formula & space group & case & theory & remark & final-state energy E$_{FS}$ for O$_{2}$ dissociation (adjacent fragments, RPBE) [eV] \\
\hline
copper arsenide Cu$_{3}$As & P6$_{3}$/mmc & (0001) slab & RPBE & on (0001), next to As and Cu & -2.40 \\
MgPt5As & P4/mmm & (001) surface & RPBE & on (001), next to Pt & -0.09 \\
bismuth palladium sulfide BiPdS & P2$_{1}$3 & (100) slab & RPBE & on (100), next to Bi, Pd and S & -1.14 \\
(100) orthorhombic CuS surface & Cmcm & - & RPBE & on (100), next to Cu and S & -0.57 \\
PtZnGe & F-43m & (111) surface & RPBE & on the Ge side of (111), next to Ge and Pt & -2.01 \\